At the r²SCAN+rVV10 level, the Ba-Mg-Cd compound BaMg2Cd4 in I4/mmm, #139 shows a solar absorptance α_s (flat surface) of 29 % and a −ε′/ε″ (800 nm) of 0.40.
At the r²SCAN, for the best-conducting or the mean polarisation level, the Sr-Y-Pt compound SrYPt in Pnma, #62 (remark: above a zero of ε1 at 1.03 eV that is too damped to count) shows an energy of the first plasmon for the polarisation of highest conductivity or averaged over polarisations of 2.83 eV.
At the HSE06 level, magnesium hafnium fluoride (MgHfF6) in R-3, #148 shows a calculated bandgap energy of 9.91 eV.
At the r²SCAN+rVV10 level, CuHfGeAs in P4/nmm, #129 shows a mean atomic volume of 16.2 Å3/atom.
At the HSE06 level, lithium magnesium indium chloride (Li4Mg3In4Cl14) in Cmmm, #65 shows a calculated minimum direct band gap of 4.31 eV.
According to r²SCAN, from the optical spectrum, Ru3AlC in Pm-3m has a Drude plasma energy ħω_p of 4.05 eV.
According to HSE06, AlTlTeO6 in P312, #149 has a mean atomic volume of 11.5 Å3/atom.
At the r²SCAN level, PbBO2F in P21, #4 shows a calculated bandgap energy of 4.01 eV.
According to r²SCAN, for one domain at 0 K, rhombohedral PbZrO3 in R3m has an unsigned longitudinal piezoelectric modulus d in the c direction of 5.0 pC/N.
At the r²SCAN level, Mg2RbAs2H in P3m1, #156 shows a heat of formation of -0.60 eV atom⁻¹.
At the r²SCAN level, the Ni-Pd-Be compound NiPdBe2 in P4/mmm, #123 shows a crystal density of 7.66 g/cm³, an atomization energy per atom of 4.58 eV atom⁻¹ and a DOS at the Fermi level of 0.336 per eV per atom.
As measured, In2CdSe4 (I-4) has a band gap of 1.3 eV (β, indirect, absorption edge). At the HSE06 level, defect chalcopyrite In2CdSe4 shows a calculated bandgap energy of 1.85 eV.
At the r²SCAN level, lanthanum osmium bromide (La4OsBr4) in C2/c, #15 shows an energy relative to competing phases of 37 meV atom⁻¹.
At the HSE06 level, ScSnCl4F in C2 shows a calculated bandgap energy of 3.79 eV.
At the r²SCAN level, rubidium sodium magnesium fluoride (RbNaMg2F6) in Amm2, #38 shows a magnetic moment per atom of 0.00 μB/atom.
At the r²SCAN level, technetium antimonide (TcSb) in P213, #198 shows a mean atomic volume of 18.1 Å3/atom.
In the lab, Nb3B2 (P4/mbm) shows a density of 8 g/cm³ (X-ray). According to r²SCAN, Nb3B2 in P4/mbm has a crystal density of 7.86 g/cm³, an energy relative to competing phases of -32 meV atom⁻¹, an atomization energy per atom of 7.05 eV atom⁻¹ and a DOS at the Fermi level of 0.27 per eV per atom.
Experiment gives V3Rh (Pm-3n) a band gap of 0 eV (A15, a metal, no gap). At the r²SCAN level, the V-Rh compound V3Rh in Pm-3n, #223 shows a calculated bandgap energy of 0.00 eV.
At the r²SCAN level, HgSiF6 in R-3, #148 shows a clamped-ion permittivity ε_∞ computed with the r2SCAN functional of 2.38.
According to PBEsol, marcasite-type FeP2 has a mean atomic volume of 12.3 Å3/atom.
According to HSE06, Pb2OSe in P21/m has a calculated bandgap energy of 1.82 eV.
According to r²SCAN, from the optical spectrum, Na2AuIn in F-43m has a Drude plasma energy ħω_p of 6.03 eV.
According to r²SCAN+rVV10, Mg3SbN in Pm-3m has a wavenumber of the lowest optical phonon at the Γ point of 159 cm⁻¹, a highest Γ-point phonon frequency including LO–TO splitting of 536 cm⁻¹ and a mean polar phonon frequency of 192 cm⁻¹.
According to PBE, tantalum tungsten silicide (TaWSi) in P-62m, #189 has a heat of formation of -0.42 eV atom⁻¹.